First-principles data

[DFT (r2SCAN)] Mg2VO3 (Immm, No. 71), +2% [010] uniaxial strain, lateral dimensions fixed: hole effective mass (harmonic mean over directions) = 3.341 mₑ, maximum local spin moment = 2.530 μB, elastic strain energy = 3.713 meV atom⁻¹, axial stress under uniaxial loading (tensile positive) = 6.397 GPa
[DFT (r2SCAN)] antiperovskite Sr3GeO (Pnma, No. 62), biaxially strained by +0.75% in the (001) plane: hole effective mass (harmonic mean over directions) = 0.203 mₑ, elastic strain energy = 0.759 meV atom⁻¹, mean in-plane normal stress in the tension-positive convention = 0.702 GPa
[DFT (PBEsol)] Li2PdSe2 (Cmc21) (remark: doubtful: the gap is so narrow that the bands may be inverted): hole effective mass (harmonic mean over directions) = 0.616 mₑ
[DFT (PBEsol)] Sn2Ta2O7 (C2/m): hole effective mass (harmonic mean over directions) = 0.887 mₑ
[DFT (PBEsol)] ordered Ga0.5Al0.5N (Cm, No. 8), biaxially strained by +1.5% in the (100) plane: hole effective mass (harmonic mean over directions) = 0.528 mₑ, elastic strain energy = 6.420 meV atom⁻¹, mean in-plane normal stress in the tension-positive convention = 6.236 GPa
[rVV10] C16H22Br6F2P2Sn (P-1) (remark: doubtful): hole effective mass (harmonic mean over directions) = 2.263 mₑ
[HLE16] BeHg3S2Se2 (R3m): hole effective mass (harmonic mean over directions) = 0.340 mₑ
[DFT (LDA)] KSnAs (P63mc, No. 186): hole effective mass (harmonic mean over directions) = 0.276 mₑ
[rVV10] C2H4N2S2 (P21/c, No. 14), P = 1 GPa (remark: doubtful): hole effective mass (harmonic mean over directions) = 2.356 mₑ
[DFT (PBEsol)] Cs2GeCl5Br (I4mm, No. 107), +3% axial strain in the [001] direction: hole effective mass (harmonic mean over directions) = 1.379 mₑ, elastic strain energy = 0.537 meV atom⁻¹, axial stress under uniaxial loading (tensile positive) = 0.363 GPa
[DFT (r2SCAN)] Cd2TaN3 (C2/m, No. 12), +1.6% axial strain in the [100] direction (remark: doubtful): hole effective mass (harmonic mean over directions) = 0.692 mₑ
[DFT (r2SCAN)] BaMg2GaO4F (I4/mcm, No. 140) (remark: doubtful): hole effective mass (harmonic mean over directions) = 2.352 mₑ
[DFT (PBEsol)] MgCd2Zn3S6 (P3m1, No. 156): hole effective mass (harmonic mean over directions) = 0.524 mₑ
[r2SCAN+D3(BJ)] C5H8Te3 (C2/c, No. 15), P = 2 GPa: hole effective mass (harmonic mean over directions) = 0.776 mₑ
[DFT (LDA)] ZnSiPSb (Cc, No. 9), using the ZnSiPAs cell parameters: hole effective mass (harmonic mean over directions) = 0.200 mₑ
[DFT (r2SCAN)] Pb3Sn2SSe4 (R3m, No. 160) (remark: doubtful: the gap is so narrow that the bands may be inverted): hole effective mass (harmonic mean over directions) = 0.081 mₑ
[WC] Ca2Ge3O8 (C2/m, No. 12) (remark: doubtful): hole effective mass (harmonic mean over directions) = 2.411 mₑ
[DFT (r2SCAN)] beta-BiNbO4 (remark: doubtful): hole effective mass (harmonic mean over directions) = 1.303 mₑ
[DFT (PBEsol)] Pb2KCuS2F2 (P-4m2, No. 115) (remark: doubtful): hole effective mass (harmonic mean over directions) = 1.103 mₑ
[r2SCAN+D3(BJ)] C4S6 (P21/c, No. 14): hole effective mass (harmonic mean over directions) = 1.833 mₑ
[MS1] KCuH3 (I4/mmm, No. 139): hole effective mass (harmonic mean over directions) = 0.316 mₑ
[DFT (r2SCAN)] RaAs2O6 (P-31m, No. 162), +1.6% axial strain in the [1-100] direction (remark: doubtful): hole effective mass (harmonic mean over directions) = 2.276 mₑ
[DFT (PBEsol)] CaAlNO (Pca21): hole effective mass (harmonic mean over directions) = 1.585 mₑ
[DFT (PBEsol)] Sc2In2Al3N7 (Cm), -1.6% uniaxial strain along [010]: hole effective mass (harmonic mean over directions) = 1.093 mₑ, elastic strain energy = 2.251 meV atom⁻¹, axial stress under uniaxial loading (tensile positive) = -4.284 GPa